formula	symmetry	functional	g(EF) [per eV per atom]
Pt₅Pd₂Rh	Fmmm	DFT (r2SCAN)	1.10